Calculated properties

LDA gives In2Se5 in #12 a mean electron mass of 0.18 m_e.
TASK gives Pb4SeTeS2 in #65 (remark: doubtful) a mean electron mass of 0.21 m_e.